Relaxed structures from a DFT study of Pt(MeCp)Me3 adsorbed on amorphous HfO2 with 6.7 OH per nm²

They can include metastable forms and reference structures, such as a clean host or a free molecule. Learned potentials proposed many of the starting structures, and made any amorphous part.

A slab (C9H30Hf28O63Pt), relaxed in r2SCAN+rVV10 with the first 49 atoms held:
131
Lattice="11.0452 0 0 -0.3012 10.8186 0 0 0 34" pbc="T T F"
H 3.936 6.808 5
O 4.146 7.473 5.655
H 0.503 1.544 6.021
H 2.618 3.776 6.006
O 1.034 0.885 6.479
O 1.971 3.436 6.627
H 6.892 8.544 6.691
O 1.544 9.102 6.869
O 9.528 8.735 7.066
Hf 3.057 7.979 7.209
H 4.377 10.627 7.22
O 2.018 6.307 7.3
O 4.565 9.685 7.311
O 6.901 8.257 7.61
Hf -0.088 9.996 7.559
O 10.165 4.413 7.75
Hf 2.333 1.742 7.914
O 4.261 1.958 7.916
Hf 1.026 4.792 7.981
H 6.879 6.044 7.958
O 9.872 0.572 8.287
O 6.962 5.309 8.578
O 7.571 2.533 8.751
Hf 8.725 8.243 8.782
O 1.72 0.124 8.932
Hf 5.617 9.168 9.042
O 1.548 3.061 9.13
Hf 8.717 4.309 9.109
O 3.958 7.954 9.117
Hf 5.618 2.347 9.356
O 9.403 6.454 9.389
O 10.53 9.066 9.431
O 5.564 0.263 9.567
Hf 8.797 1.012 9.78
O 7.66 9.826 9.836
O 0.983 5.385 9.872
O 5.046 4.194 9.951
O 6.887 7.56 9.973
O 9.74 2.813 10.215
Hf 6.206 5.764 10.69
O 1.466 8.172 10.661
Hf 0.733 10.249 10.7
Hf -0.152 6.857 10.828
Hf 0.517 3.438 10.92
O 7.726 4.499 10.956
O 4.279 2.079 11.061
O 6.846 1.814 11.203
Hf 3.387 7.977 11.179
O 5.192 9.052 11.168
O 9.971 0.163 11.248
O 0.993 1.484 11.341
O 4.176 6.115 11.336
O 2.793 10.179 11.546
Hf 5.156 0.299 11.633
O 10.293 5.04 11.594
Hf 7.381 8.698 11.749
Hf 4.035 3.988 11.795
O 9.405 8.095 11.795
O 2.082 3.916 12.156
O 6.741 6.89 12.472
O 6.693 10.461 12.497
Hf 7.489 3.135 12.597
O 5.796 4.274 12.604
O 0.45 9.905 12.728
O 0.389 6.875 12.92
Hf 10.786 1.061 12.974
O 8.859 1.724 13.239
O -0.075 3.153 13.219
O 3.008 8.117 13.245
O 4.434 0.13 13.525
Hf 10.233 5.155 13.578
O 8.295 4.694 13.824
Hf 10.155 8.6 13.75
O 7.94 8.767 13.849
Hf 2.247 10.086 13.761
H 5.816 4.877 13.921
O 3.216 5.237 14.031
O 1.552 1.228 14.079
O 6.56 1.881 14.075
O 3.897 2.858 14.133
Hf 1.861 3.324 14.139
Hf 7.904 0.149 14.153
Hf 7.434 6.705 14.384
Hf 1.922 6.809 14.379
O 9.625 10.526 14.379
O 9.473 6.84 14.627
O 0.757 5.035 14.813
O 5.898 5.318 14.845
O 0.985 8.632 14.867
Hf 4.901 1.372 15.041
H 9.66 1.948 15.679
O 3.101 10.729 15.703
O 6.195 10.729 15.69
Hf 4.195 4.731 15.803
O 6.699 7.619 16.003
H 6.066 9.812 15.989
O 2.446 3.517 16.195
O 2.942 6.485 16.18
O 5.096 2.87 16.539
H 8.25 4.078 16.474
H 2.501 10.813 16.451
C 9.103 2.021 16.601
H 6.114 7.117 16.592
H 1.768 3.943 16.736
C 8.361 3.159 17.033
H 3.098 6.933 17.014
H 10.208 10.431 16.988
H 5.911 2.91 17.056
H 8.588 9.748 17.117
H 0.05 4.887 17.155
O 4.907 5.599 17.491
C 9.004 1.006 17.616
H 1.193 1.614 17.625
C 9.29 10.455 17.575
H 5.529 5.153 18.067
C 0.048 4.652 18.223
C 7.805 2.869 18.308
Pt 10.131 2.854 18.526
C 0.917 1.927 18.634
H 1.071 4.636 18.607
H 9.5 10.093 18.582
C 8.207 1.536 18.66
H 10.548 5.438 18.749
H 7.211 3.533 18.92
H 1.697 2.581 19.024
H 0.819 1.056 19.285
H 7.94 1.014 19.567
C 10.451 3.273 20.516
H 0.392 3.706 20.678
H 9.691 3.981 20.849
H 10.367 2.348 21.088

A slab (C9H30Hf28O63Pt), relaxed in r2SCAN+rVV10 with the first 49 atoms held:
131
Lattice="11.0452 0 0 -0.3012 10.8186 0 0 0 34" pbc="T T F"
H 3.936 6.808 5
O 4.146 7.473 5.655
H 0.503 1.544 6.021
H 2.618 3.776 6.006
O 1.034 0.885 6.479
O 1.971 3.436 6.627
H 6.892 8.544 6.691
O 1.544 9.102 6.869
O 9.528 8.735 7.066
Hf 3.057 7.979 7.209
H 4.377 10.627 7.22
O 2.018 6.307 7.3
O 4.565 9.685 7.311
O 6.901 8.257 7.61
Hf -0.088 9.996 7.559
O 10.165 4.413 7.75
Hf 2.333 1.742 7.914
O 4.261 1.958 7.916
Hf 1.026 4.792 7.981
H 6.879 6.044 7.958
O 9.872 0.572 8.287
O 6.962 5.309 8.578
O 7.571 2.533 8.751
Hf 8.725 8.243 8.782
O 1.72 0.124 8.932
Hf 5.617 9.168 9.042
O 1.548 3.061 9.13
Hf 8.717 4.309 9.109
O 3.958 7.954 9.117
Hf 5.618 2.347 9.356
O 9.403 6.454 9.389
O 10.53 9.066 9.431
O 5.564 0.263 9.567
Hf 8.797 1.012 9.78
O 7.66 9.826 9.836
O 0.983 5.385 9.872
O 5.046 4.194 9.951
O 6.887 7.56 9.973
O 9.74 2.813 10.215
Hf 6.206 5.764 10.69
O 1.466 8.172 10.661
Hf 0.733 10.249 10.7
Hf -0.152 6.857 10.828
Hf 0.517 3.438 10.92
O 7.726 4.499 10.956
O 4.279 2.079 11.061
O 6.846 1.814 11.203
Hf 3.387 7.977 11.179
O 5.192 9.052 11.168
O 9.959 0.164 11.263
O 0.981 1.478 11.341
O 4.172 6.112 11.327
O 2.799 10.181 11.55
Hf 5.146 0.298 11.634
O 10.302 5.037 11.601
Hf 7.382 8.695 11.743
Hf 4.025 4.006 11.769
O 9.407 8.089 11.792
O 2.089 3.868 12.163
O 6.727 6.887 12.464
O 6.688 10.458 12.484
Hf 7.486 3.128 12.596
O 5.774 4.236 12.608
O 0.454 9.905 12.73
O 0.393 6.871 12.919
Hf 10.793 1.064 12.993
O -0.068 3.153 13.233
O 3.024 8.115 13.239
O 8.862 1.724 13.253
O 4.436 0.161 13.535
Hf 10.234 5.146 13.589
O 8.279 4.711 13.783
Hf 10.165 8.59 13.752
O 7.942 8.759 13.834
Hf 2.253 10.089 13.764
H 5.804 4.866 13.919
O 3.217 5.199 14.009
Hf 7.914 0.126 14.131
O 1.573 1.222 14.078
O 6.58 1.872 14.107
Hf 1.868 3.329 14.168
O 3.901 2.852 14.301
Hf 7.429 6.692 14.373
Hf 1.943 6.799 14.371
O 9.63 10.515 14.397
O 9.47 6.835 14.627
O 0.768 5.052 14.815
O 5.893 5.31 14.836
O 0.999 8.622 14.859
Hf 4.937 1.338 15.094
H 8.296 3.025 15.684
O 3.126 10.684 15.715
O 6.253 10.694 15.7
Hf 4.207 4.683 15.809
O 6.702 7.597 15.999
H 6.162 9.776 16.014
O 2.383 3.589 16.248
O 2.979 6.479 16.154
C 9.071 3.099 16.431
H 2.54 10.711 16.475
H 9.899 1.007 16.6
O 5.111 2.832 16.602
H 6.117 7.093 16.585
H 1.69 4.124 16.656
C 9.917 2.042 16.915
H 9.028 5.268 16.965
H 3.194 6.93 16.974
C 9.47 4.289 17.094
H 5.781 2.875 17.293
O 4.908 5.556 17.488
H 6.948 1.034 17.833
C 10.826 2.578 17.862
C 10.539 3.982 17.984
H 1.815 2.003 18.072
H 5.523 5.156 18.106
H 0.651 0.758 18.564
C 0.857 1.829 18.569
H 0.019 4.682 18.617
Pt 8.649 2.842 18.705
C 7.248 1.33 18.84
H 7.349 5.089 19.019
H 7.699 0.463 19.326
H 6.372 1.632 19.416
H 6.259 3.747 19.486
C 7.28 4.135 19.548
H 0.955 2.154 19.606
H 9.687 1.38 20.611
C 9.083 2.289 20.642
H 7.505 4.312 20.6
H 9.649 3.094 21.115
H 8.179 2.099 21.218
